PBEsol gives Al2 S1 Se1 Te1 (Cc, #9) a mean electronic relative permittivity of 6.443 and a long-wavelength refractive index (mean over directions) of 2.538.
PBEsol predicts that K2 O8 Pb1 S1 Se1 (R3m, #160) has a mean electronic relative permittivity of 3.170, a long-wavelength refractive index (mean over directions) of 1.780 and a birefringence (extraordinary less ordinary index) of -0.110.